compound & case & method & remark & result \\
\hline
N dangling bond (backed by three Ga) near the interface of Al$_2$SiO$_5$ on GaN(0001) & 1.1 Å into the GaN from interface 2, the N face, (000-1), of GaN against Al2SiO5, total charge 0, reaction: N-H + H′2 → N-H′ + HH′ & r²SCAN + harmonic transition-state theory & one path at one site in one model; only H's modes are counted; no tunnelling; not checked against measurements & KIE (k$_H$/k$_D$) of the forward reaction at 125 °C 3.4; KIE (k$_H$/k$_D$) of the forward reaction at 400 °C 2.5; reverse-rate isotope ratio, H over D, at T = 125 °C 3.4; reverse-rate isotope ratio, H over D, at T = 400 °C 2.5 \\
polar orthorhombic (Pca21) HfO2 with Ba on 6.25% of the cation sites and W on 6.25% of the cation sites & stress-free, one quasi-random Hf28Ba2W2O64 cell, uniform polarization reversal with oxygen crossing the cation planes, through Pbcm & r²SCAN+rVV10 & - & mean anion travel with respect to the cation sublattice 0.773 angstrom; effective charge of an anion over its travel -2.03 e \\